{"formula": "CNC(CH3)NCHO adsorbed on the Ir (111) facet", "xc": "rev-vdW-DF2", "remark": "this method missed its lab check", "E_f (vs. CH4(g), NH3(g), H2O(g), H2(g)) [eV]": 4.58}
{"formula": "CHC adsorbed on Si-terminated hexagonal MoSi2(10-11)", "xc": "rev-vdW-DF2", "remark": "this method missed its lab check", "formation energy referenced to gas-phase CH4 and H2 [eV]": 2.29}
{"formula": "CH3CH2CH2CH2 adsorbed on the Rh (111) facet", "xc": "RPBE//rev-vdW-DF2", "remark": "the same calculation in rev-vdW-DF2 missed its lab check", "formation energy referenced to gas-phase CH4 and H2 [eV]": 3.51}
{"formula": "O vacancy filled by one H in amorphous In-Ga-Zn oxide, In:Ga:Zn atomic ratio 4:2:3", "case": "mean over 3 sites with 3 In around the site, Fermi level at the conduction band minimum, against ½O2 and ½H2", "xc": "hybrid DFT (HSE06)", "remark": "a learned potential made the glass; not checked against measurements; some of its traps are shallow in r2SCAN, and may ionise in a larger cell", "E^f (q = -1) [eV]": 4.19}
{"formula": "nitrogen incorporated in place of oxygen in the amorphous In2O3 network", "case": "O site, pre-defect bonds to In of 2.02/2.10/2.16 Å, EF = EC, vs. ½N2 and ½O2", "xc": "HSE06 (relaxed in HSE06)", "remark": "a learned potential made the glass; not checked against measurements, and a related check on crystals missed; one site in one model", "E^f (q = +1) [eV]": 5.06, "E^f (q = 0) [eV]": 4.57, "E^f (q = -1) [eV]": 4.65}
{"formula": "O-site N dopant in a-InGaZnO4 (3 K/ps quench)", "case": "Fermi level at the conduction band edge, reference states ½N2 and ½O2, oxygen site with original nearest neighbors Zn (1.99 Å) and In (2.03, 2.05 Å)", "xc": "hybrid DFT (HSE06)", "remark": "a learned potential made the glass; not checked against measurements, and a related check on crystals missed; one site in one model", "E^f (q = +1) [eV]": 5.76, "E^f (q = -1) [eV]": 3.80}
{"formula": "substitutional chlorine impurity (Cl_O) in an amorphous oxide of Ga and Zn in the atomic ratio 1:5", "case": "for EF at the conduction band minimum and ½Cl2 and ½O2 reservoirs, at the oxygen site formerly bound to gallium at 1.82 and 1.84 Å and zinc at 1.98 Å", "xc": "DFT (r2SCAN)", "remark": "a learned potential made the glass; not checked against measurements; one site in one model; the ion has left its site, so it's more like an interstitial near a neutral vacancy", "E^f (q = -1) [eV]": 1.98}
{"formula": "BN(CH3)2 adsorbed on the Mo (110) facet", "xc": "rev-vdW-DF2", "remark": "this method missed its lab check", "E_f (vs. BH3(g), NH3(g), CH4(g), H2(g)) [eV]": -0.91}
{"formula": "Al(iPr-amd) adsorbed on Al/Ni-terminated NiAl(110)", "case": "iPr-amd: N,N'-diisopropylacetamidinate", "xc": "rev-vdW-DF2", "remark": "this method missed its lab check", "E_form using solid Al and CH4, NH3 and H2 gases as references [eV]": 4.28}
{"formula": "O vacancy binding two H atoms in amorphous In-Ga-Zn-O (In:Ga:Zn = 2:1:2)", "case": "averaged across sites, EF at the CBM, relative to half the O2 and half the H2 energies", "xc": "hybrid DFT (HSE06)", "remark": "a learned potential made the glass; not checked against measurements", "E^f (q = +2) [eV]": 2.35, "E^f (q = 0) [eV]": 3.87}
{"formula": "Hf(N(CH3)2)2N adsorbed on Hf/N-terminated HfN(100)", "xc": "RPBE//rev-vdW-DF2", "remark": "the same calculation in rev-vdW-DF2 missed its lab check", "E_form using solid Hf and CH4, NH3 and H2 gases as references [eV]": 2.76}
{"formula": "Co(C2H4)Cl adsorbed on the Co (0001) facet", "xc": "r²SCAN+rVV10//rev-vdW-DF2", "remark": "the same calculation in rev-vdW-DF2 missed its lab check", "E_form using solid Co and CH4, HCl and H2 gases as references [eV]": 0.55}
{"formula": "cyclo[CCHCHCHCH] surface species on ruthenium (0001)", "xc": "r²SCAN+rVV10//rev-vdW-DF2", "remark": "the same calculation in rev-vdW-DF2 missed its lab check", "formation energy referenced to gas-phase CH4 and H2 [eV]": 5.04}
{"formula": "CHCHCHCHC adsorbed on the W (110) facet", "xc": "optB88-vdW//rev-vdW-DF2", "remark": "the same calculation in rev-vdW-DF2 missed its lab check", "formation energy referenced to gas-phase CH4 and H2 [eV]": 3.09}
{"formula": "near-interfacial H_i defect in the SiO2-on-Si(001) structure (model #2)", "case": "5.3 Å into the amorphous SiO2 from interface 1, bonded to 1 O at charge +1, bonded to 1 Si at charge -1, Fermi level at the VBM of Si, against H2 molecules", "xc": "hybrid DFT (HSE06)", "remark": "one site in one model; not checked against measurements", "defect formation energy E_f for q = +1 [eV]": 0.88, "defect formation energy E_f for q = 0 [eV]": 2.31}
{"formula": "SiHF2* on Si-terminated IrSi(011) (setting with b < a < c)", "xc": "rev-vdW-DF2", "remark": "this method missed its lab check", "reaction energy to form it from the gases HF, SiH4 and H2 [eV]": -3.99}